Calculated properties

HfO2 (Pca21), Si on Hf's site next to Y on Hf's site by r2SCAN meta-GGA → metastable (2−/−) charge transition level above the VBM 4.40 eV, metastable (3−/2−) charge transition level above the VBM 4.49 eV
monoclinic ZrO2, Nb replacing Zr next to Sr replacing Zr by r2SCAN meta-GGA → metastable (−/0) charge transition level above the VBM 0.22 eV